Crystal & Case & Theory & Remark & Result \\
\hline
aqueous Si-O scission with OH⁻ as the etching species (Si(OH)2F-OSi(OH)3 cluster for SiO2) & 1 further explicit water, etchant at 1 mol/L, associative path & DLPNO-CCSD(T)/CBS//B3LYP-D4 plus ωB97M-V/SMD solvation & this method missed its lab check; with so few waters the separated reactants lie too high, so the etchant seems too reactive & Gibbs free energy barrier at 25 °C (largest rise from the reactants or any preceding minimum) 41.8 kJ/mol; base-10 logarithm of the per-bond Eyring rate in s⁻¹ at 25 °C and an etchant concentration of 1 mol L⁻¹ 5.5 \\
hydrolytic Si–N scission mediated by aqueous H3PO4 in a Si(NH2)F2-N(SiH3)2 cluster representing silicon nitride & microsolvated by 3 extra waters, 1 mol/L etchant, associative route & LC-ωPBE-D3(BJ)/SMD//B3LYP-D4 & this method missed its lab check; probably overstates the barrier, as another protonated group would leave first; ωB97M-V's Si-N barriers are far below those from measured etch rates & free energy of activation ΔG_act (25 °C, max. rise from reactants or any prior minimum, even off-path) 71.3 kJ/mol; base-10 logarithm of the per-bond Eyring rate in s⁻¹ at 25 °C and an etchant concentration of 1 mol L⁻¹ 0.3 \\
the aqueous cleavage of the Si-O bond of Si(OH)3-OSiH3 (a cluster model of SiO2) by F⁻ & 1 further explicit water, etchant at 1 mol/L, associative path & LC-ωPBE-D3(BJ)/SMD//B3LYP-D4 & this method missed its lab check; with so few waters the separated reactants lie too high, so the etchant seems too reactive & Gibbs free energy barrier at 25 °C (largest rise from the reactants or any preceding minimum) 45.8 kJ/mol; base-10 logarithm of the per-bond Eyring rate in s⁻¹ at 25 °C and an etchant concentration of 1 mol L⁻¹ 4.8 \\
wet-etch step in which HF(aq) and H3O⁺(aq) together cleave the Si-O bond of SiF3-OB(OH)2 (model cluster for borosilicate glass) & 3 additional explicit water molecules, 1 M preassociated etchant, associative pathway & ωB97M-V/SMD//B3LYP-D4 & this method missed its lab check & Gibbs free energy barrier at 25 °C (largest rise from the reactants or any preceding minimum) 45.2 kJ/mol; per-bond log10 TST rate (rate in s⁻¹) for 1 M preassociated etchant at T = 25 °C 4.9 \\
the aqueous cleavage of the Si-N bond of Si(OH)3-NH2 (a cluster model of silicon nitride) by water (helped by H2SO4) & 3 further explicit waters, etchant at 1 mol/L, its parts already together, associative path & PBE0-D3(BJ)/SMD//B3LYP-D4 & this method missed its lab check; ωB97M-V's Si-N barriers are far below those from measured etch rates & free energy of activation ΔG_act (25 °C, max. rise from reactants or any prior minimum, even off-path) 31.8 kJ/mol; per-bond log10 TST rate (rate in s⁻¹) for 1 M preassociated etchant at T = 25 °C 7.2 \\
NH3-induced splitting of Si(OH)F2-OSiH3 (SiO2 model cluster) at its Si–O bond under aqueous conditions & microsolvated by 3 extra waters, 1 mol/L etchant, associative route & ωB97M-V/SMD//B3LYP-D4 & this method missed its lab check & free energy of activation ΔG_act (25 °C, max. rise from reactants or any prior minimum, even off-path) 78.0 kJ/mol; base-10 logarithm of the per-bond Eyring rate in s⁻¹ at 25 °C and an etchant concentration of 1 mol L⁻¹ -0.9; decimal logarithm of the second-order Eyring rate coefficient per bond in dm³ mol⁻¹ s⁻¹ at 25 °C and infinite dilution 2.9 \\
attack of two HF molecules in water that cleaves the Si–O bond of Si(OH)2F-OSiH3 (a molecular model of SiO2) & 3 additional explicit water molecules, 1 M preassociated etchant, associative pathway & ωB97M-V/C-PCM//B3LYP-D4 & this method missed its lab check & Gibbs free energy barrier at 25 °C (largest rise from the reactants or any preceding minimum) 56.5 kJ/mol; per-bond log10 TST rate (rate in s⁻¹) for 1 M preassociated etchant at T = 25 °C 2.9 \\
silicon nitride wet-etch step in which aqueous HF with HCl breaks the Si-N bond of the model cluster Si(NHSiH3)2(OH)-NHSiH3 & 3 additional explicit water molecules, 1 M preassociated etchant, associative pathway & ωB97M-V/SMD//B3LYP-D4 & this method missed its lab check; ωB97M-V's Si-N barriers are far below those from measured etch rates & Gibbs free energy barrier at 25 °C (largest rise from the reactants or any preceding minimum) 27.4 kJ/mol; per-bond log10 TST rate (rate in s⁻¹) for 1 M preassociated etchant at T = 25 °C 8.0 \\
the aqueous cleavage of the Si-Si bond of Si(OH)2F-SiH3 (a cluster model of silicon) by HF & 3 further explicit waters, etchant at 1 mol/L, associative path & ωB97M-V/C-PCM//B3LYP-D4 & this method missed its lab check & Gibbs free energy barrier at 25 °C (largest rise from the reactants or any preceding minimum) 91.3 kJ/mol; base-10 logarithm of the per-bond Eyring rate in s⁻¹ at 25 °C and an etchant concentration of 1 mol L⁻¹ -3.2 \\
aqueous Si-N scission with OH⁻ as the etching species (Si(CH3)(NH2)2-NHSiH3 cluster for SiCN) & microsolvated by 3 extra waters, 1 mol/L etchant, associative route & LC-ωPBE-D3(BJ)/SMD//B3LYP-D4 & this method missed its lab check; ωB97M-V's Si-N barriers are far below those from measured etch rates & Gibbs free energy barrier at 25 °C (largest rise from the reactants or any preceding minimum) 75.1 kJ/mol; base-10 logarithm of the per-bond Eyring rate in s⁻¹ at 25 °C and an etchant concentration of 1 mol L⁻¹ -0.4 \\
the aqueous cleavage of the Ga-O bond of Ga(OH)2(H2O)-OGa(OH)2(H2O) (a cluster model of Ga2O3) by HBr & 3 further explicit waters, etchant at 1 mol/L, its parts already together, a path on which the metal first binds the new group & ωB97M-V/C-PCM//B3LYP-D4 & this method missed its lab check; the metal has fewer neighbors than in many solids, so may react far more easily than its film; the metal may hold too few waters; ωB97M-V's barriers on metals are below measured ones; forms with a further bridge, which can be much lower, were left out & Gibbs free energy barrier at 25 °C (largest rise from the reactants or any preceding minimum) 29.5 kJ/mol; per-bond log10 TST rate (rate in s⁻¹) for 1 M preassociated etchant at T = 25 °C 7.6 \\
the aqueous cleavage of the Si-N bond of Si(NH2)3-NHSiH3 (a cluster model of silicon nitride) by water (helped by HF) & 3 further explicit waters, etchant at 1 mol/L, associative path & ωB97M-V/C-PCM//B3LYP-D4 & this method missed its lab check; ωB97M-V's Si-N barriers are far below those from measured etch rates & Gibbs free energy barrier at 25 °C (largest rise from the reactants or any preceding minimum) 34.3 kJ/mol; base-10 logarithm of the per-bond Eyring rate in s⁻¹ at 25 °C and an etchant concentration of 1 mol L⁻¹ 6.8 \\
the aqueous cleavage of the Si-O bond of Si(CH=CH2)(OH)2-OSiH3 (a cluster model of a low-k film or a silane's monolayer) by HF & 3 further explicit waters, etchant at 1 mol/L, associative path & ωB97M-V/C-PCM//B3LYP-D4 & this method missed its lab check & Gibbs free energy barrier at 25 °C (largest rise from the reactants or any preceding minimum) 67.5 kJ/mol; base-10 logarithm of the per-bond Eyring rate in s⁻¹ at 25 °C and an etchant concentration of 1 mol L⁻¹ 1.0 \\
the aqueous cleavage of the Sb-O bond of Sb(OH)2-OSb(OH)2 (a cluster model of the native oxide of a III-V compound of Sb) by HF & 3 further explicit waters, etchant at 1 mol/L, an alternative to the lowest path found, associative path & ωB97M-V/C-PCM//B3LYP-D4 & this method missed its lab check; rough, as a constrained structure stands in for a saddle & Gibbs free energy barrier at 25 °C (largest rise from the reactants or any preceding minimum) 55.1 kJ/mol \\
aqueous cleavage of the Si-C bond of Si(OH)3-C≡CH (a cluster model of a low-k film, as made or after a plasma) by HF2⁻ & 3 additional explicit waters, etchant concentration 1 mol/L, associative mechanism, alternative to the lowest-energy path located & DLPNO-CCSD(T)/CBS//B3LYP-D4 plus ωB97M-V/SMD solvation & this method missed its lab check & Gibbs free energy barrier at 25 °C (largest rise from the reactants or any preceding minimum) 66.6 kJ/mol \\
aqueous cleavage of the Si-O bond of Si(OH)3-OSi(OH)3 (a cluster model of SiO2) by water (helped by acetic acid) & microsolvated by 3 extra waters, 1 mol/L etchant, associative route & ωB97M-V/SMD//B3LYP-D4 & this method missed its lab check & Gibbs free energy barrier at 25 °C (largest rise from the reactants or any preceding minimum) 84.5 kJ/mol; base-10 logarithm of the per-bond Eyring rate in s⁻¹ at 25 °C and an etchant concentration of 1 mol L⁻¹ -2.0; decimal logarithm of the second-order Eyring rate coefficient per bond in dm³ mol⁻¹ s⁻¹ at 25 °C and infinite dilution -2.0 \\
hydrolytic cleavage of the gallium–arsenic bond of the GaAs model compound GaCl2(H2O)-AsH2 by H3O⁺ in aqueous acid & explicit solvation by 3 extra waters, 1 molar etchant, hydrolytic mechanism & ωB97M-V/C-PCM//B3LYP-D4 & this method missed its lab check; the metal has fewer neighbors than in many solids, so may react far more easily than its film; the metal may hold too few waters; ωB97M-V's barriers on metals are below measured ones & Gibbs free energy barrier at 25 °C (largest rise from the reactants or any preceding minimum) 75.8 kJ/mol; base-10 logarithm of the per-bond Eyring rate in s⁻¹ at 25 °C and an etchant concentration of 1 mol L⁻¹ -0.5 \\
aqueous-phase Si–N bond cleavage by H2O in the silicon nitride model cluster Si(OH)3-NH2 & associative pathway in pure water, 3 extra explicit H2O & DLPNO-CCSD(T)/CBS//B3LYP-D4 plus ωB97M-V/SMD solvation & this method missed its lab check; ωB97M-V's Si-N barriers are far below those from measured etch rates & Gibbs free energy barrier at 25 °C (largest rise from the reactants or any preceding minimum) 62.3 kJ/mol; log10 of the Eyring rate constant per bond (s⁻¹) in pure water at 25 °C 1.9 \\
aqueous-phase hydrolysis of the In-P linkage by water in the In(OH)2(H2O)-PH2 cluster representing InP & 1 further explicit water, in pure water, hydrolysis & ωB97M-V/C-PCM//B3LYP-D4 & this method missed its lab check; the metal has fewer neighbors than in many solids, so may react far more easily than its film; the metal may hold too few waters; ωB97M-V's barriers on metals are below measured ones & Gibbs free energy barrier at 25 °C (largest rise from the reactants or any preceding minimum) 98.9 kJ/mol; log10 of the Eyring rate constant per bond (s⁻¹) in pure water at 25 °C -4.5 \\
acetic acid-induced Sn–O scission in Sn(OH)3-OSn(OH)3 (a cluster mimicking SnO2) in aqueous medium & plus 3 explicit H2O, etchant conc. 1 M, route beginning with attachment of the incoming group to the metal & ωB97M-V/SMD//B3LYP-D4 & this method missed its lab check; the metal has fewer neighbors than in many solids, so may react far more easily than its film; the metal may hold too few waters; ωB97M-V's barriers on metals are below measured ones; forms with a further bridge, which can be much lower, were left out & Gibbs free energy barrier at 25 °C (largest rise from the reactants or any preceding minimum) 49.3 kJ/mol; base-10 logarithm of the per-bond Eyring rate in s⁻¹ at 25 °C and an etchant concentration of 1 mol L⁻¹ 4.2 \\
Si–Ge oxidation by HO2⁻(aq) in SiGe modeled as the Si(GeH3)(OH)2-GeH3 cluster & 3 more waters included explicitly, 1 mol dm⁻³ etchant, oxidation proceeds stepwise & DLPNO-CCSD(T)/CBS//B3LYP-D4 plus ωB97M-V/SMD solvation & this method missed its lab check; ωB97M-V's barriers for Ge and SiGe are far above those from measured etch rates & Gibbs free energy barrier at 25 °C (largest rise from the reactants or any preceding minimum) 40.8 kJ/mol; base-10 logarithm of the per-bond Eyring rate in s⁻¹ at 25 °C and an etchant concentration of 1 mol L⁻¹ 5.6 \\
Si(OSiH3)2(OH)-OSiH3 + NH2OH(aq) (Si–O cleavage, attack via the etchant's O, SiO2 cluster model) & 3 additional explicit waters, etchant concentration 1 mol/L, associative mechanism, alternative to the lowest-energy path located & r2SCAN-D4/SMD//B3LYP-D4 & this method missed its lab check & Gibbs free energy barrier at 25 °C (largest rise from the reactants or any preceding minimum) 80.1 kJ/mol \\
the aqueous oxidation of the Si-H bond of Si(OSiH3)3-H (a cluster model of silicon's native oxide) by H2O2 & 3 further explicit waters, etchant at 1 mol/L, multistep oxidation & LC-ωPBE-D3(BJ)/SMD//B3LYP-D4 & this method missed its lab check & Gibbs free energy barrier at 25 °C (largest rise from the reactants or any preceding minimum) 143.9 kJ/mol; base-10 logarithm of the per-bond Eyring rate in s⁻¹ at 25 °C and an etchant concentration of 1 mol L⁻¹ -12.4 \\
Si–Si bond scission by OH⁻ in water for the silicon model cluster SiHF2–SiH3 & microsolvated by 3 extra waters, 1 mol/L etchant, associative route & r2SCAN-D4/SMD//B3LYP-D4 & this method missed its lab check & Gibbs free energy barrier at 25 °C (largest rise from the reactants or any preceding minimum) 42.5 kJ/mol; base-10 logarithm of the per-bond Eyring rate in s⁻¹ at 25 °C and an etchant concentration of 1 mol L⁻¹ 5.3 \\